| compound | symmetry | system | method | surface energy γ [J/m²] |
|---|---|---|---|---|
| Hf₄MoIr₃ | I4/mmm, No. 139 | (1 1 4) face | r2SCAN meta-GGA | 2.23 |